DFT results

wurtzite AlN (space group P63mc), O on N's site next to Ti on Al's site, charge -1, spin 3/2, about C1 symmetry, nucleus: Ti with 3 N at 2.06 to 2.21 Å and 1 O at 2.16 Å, part of the defect and with the most spin; DD-PBE0 on HSE06 geometries (remark: not checked against measurements); quadrupole coupling eQVzz/h of ⁴⁷Ti -26.4 MHz
o-hafnium dioxide (space group Pca2$_1$), pair made of carbon incorporated on the oxygen sublattice and titanium incorporated on the hafnium sublattice (CO–TiHf), charge -1, spin 1/2, on the O site with 3 Hf at a mean 2.10 Å, about C1 symmetry, nucleus: Ti with 1 C at 1.89 Å and 6 O at 2.07 to 2.38 Å, part of the defect, 1.89 Å from the atom with the most spin; PBEsol on HSE06 geometries (remark: not checked against measurements; this charge is never the stable one; the electron may be partly the host's own); quadrupole coupling eQVzz/h of ⁴⁷Ti -54.7 MHz
β-gallia (space group C2/m), pair made of titanium incorporated on the gallium sublattice and zinc incorporated on the gallium sublattice (TiGa–ZnGa), charge +1, spin 1/2, on the Ga site with 4 O at a mean 1.84 Å and the Ga site with 6 O at a mean 2.00 Å, about C1 symmetry, nucleus: Ti with 6 O at 1.81 to 2.14 Å, part of the defect, 4.65 Å from the atom with the most spin; PBEsol on HSE06 geometries (remark: not checked against measurements); quadrupole coupling eQVzz/h of ⁴⁷Ti 28.7 MHz
rutile (titanium(IV) oxide), pair made of gallium incorporated on the titanium sublattice and an oxygen vacancy (GaTi–VO), charge 0, spin 1/2, about C1 symmetry, nucleus: Ti with 6 O at 1.86 to 2.03 Å, 2.83 Å from the atom with the most spin; DD-PBE0 on HSE06 geometries (remark: not checked against measurements; the defect's images may have set the spin's place); quadrupole coupling eQVzz/h of ⁴⁷Ti 23.1 MHz
magnesium monoxide (space group Fm$\bar{3}$m), pair made of sodium incorporated on the magnesium sublattice and titanium incorporated on the magnesium sublattice (NaMg–TiMg), charge -1, spin 1, about C2v symmetry, nucleus: Ti with 6 O at 2.13 to 2.20 Å, part of the defect and with the most spin; HSE06 (remark: not checked against measurements); quadrupole coupling eQVzz/h of ⁴⁷Ti -37.7 MHz; field-gradient asymmetry η 0.31
monoclinic zirconium oxide, titanium incorporated on the zirconium sublattice (TiZr), charge -1, spin 1/2, about C1 symmetry, nucleus: Ti with 7 O at 2.03 to 2.34 Å, part of the defect and with the most spin; PBEsol on HSE06 geometries (remark: not checked against measurements); quadrupole coupling eQVzz/h of ⁴⁷Ti 54.2 MHz
quartz-type germanium oxide, titanium incorporated on the germanium sublattice (TiGe), charge +1, spin 1/2, about C1 symmetry, nucleus: Ti with 4 O at 1.76 to 1.99 Å, part of the defect, 1.99 Å from the atom with the most spin; r²SCAN on HSE06 geometries (remark: not checked against measurements; a lower, rearranged state exists); quadrupole coupling eQVzz/h of ⁴⁷Ti 60.2 MHz
hafnium zirconate (space group Pc), pair made of titanium incorporated on the hafnium sublattice and yttrium incorporated on the hafnium sublattice (TiHf–YHf), polar orthorhombic phase, Hf and Zr in alternate (001) planes, charge 0, spin 1/2, about C1 symmetry, nucleus: Ti with 7 O at 1.87 to 2.35 Å, part of the defect, 2.14 Å from the atom with the most spin; HSE06 (remark: not checked against measurements; a lower, rearranged state exists); quadrupole coupling eQVzz/h of ⁴⁷Ti 35.5 MHz; field-gradient asymmetry η 0.84